With r2SCAN, we obtain for Se on O's site in bixbyite In2O3 (Ia-3) a distance from the Se atom to its nearest neighbour, In (charge 0) of 2.41 Å and a displacement of the Se atom from the lattice site (charge 0) of 0.31 Å.